First-principles data

Task: estimate the PBEsol result for the (10-10) surface of ScInTe2 (R-3m) (10.8 Å film).
Answer: workfunction 3.8 eV

Task: estimate the HSE06 result for a (0001)-oriented Te surface (P3121, trigonal) (9.9 Å film).
Answer: workfunction 4.7 eV
In the lab, Te (P3121) shows a work function of 4.73 eV (thermal work function).

Q: What does LDA give for a (110)-oriented NiCu4Al5 surface (P4/mmm, tetragonal) (8.3 Å film)?
A: The workfunction is 4.8 eV.

Q: What does rev-vdW-DF2 give for the (10-10) surface of Pd6Ge2As (P-62m) (11.9 Å film)?
A: The workfunction is 4.8 eV.

Q: What does HSEsol+SOC give for a (11-20)-oriented CuGe surface (P63/mmc, hexagonal) (11.3 Å film)?
A: The workfunction is 4.7 eV.

Q: What does AM05 give for a (001) slab of In6GaBi2 (about 8 Å thick (on the ordered crystal's own axes), with Hg for the outermost In)?
A: The workfunction is 3.8 eV.

Q: What does r²SCAN give for a neutral vacant Se site (site 2 of 3) in a sheet of HfSeTe (27-atom cell) (remark: doubtful)?
A: The workfunction is 4.5 eV.

Q: What does mBEEF give for a (100)-oriented YCu2Ga2 surface (P4/nmm, tetragonal) (6.1 Å film)?
A: The workfunction is 4.0 eV.

Task: estimate the PBEsol result for the (110) surface of MgVCo2 (P4/mmm) (6.1 Å film).
Answer: workfunction 4.5 eV

Q: What does HSE06 give for a (001)-oriented TiMoSi surface (Pnma, orthorhombic) (8.0 Å film)?
A: The workfunction is 4.5 eV.

Q: What does PBEsol give for a (110)-oriented Y3RhPd2InSn2 surface (Amm2, orthorhombic) (7.1 Å film)?
A: The workfunction is 3.5 eV.

Q: What does r²SCAN give for the (11-20) surface of PtNi3 (R-3m) (6.5 Å film)?
A: The workfunction is 4.7 eV.